First-principles data

When thermal ALD of Ru on Ru(0001) from Ru(chd)(CO)3, then chd (doses: 10 Pa for 2 s then 100 Pa for 10 s, with 5 s purges, chd: 1,3-cyclohexadiene) is calculated with a mean-field microkinetic model on rev-vdW-DF2 (worse than guessing on published processes) (remark: this model missed its lab check; the model has no sink for the precursor's carbon, so any that stays limits growth; by-products leave only because the model's crowding weakens their binding; unlimited, CVD-like growth from an endless supply of gas, with solid C favoured), the net Ru growth per cycle at 100 °C is 0.82 atoms/nm², the net Ru growth per cycle at 200 °C is 14 atoms/nm² and the net Ru growth per cycle at 300 °C is 500 atoms/nm².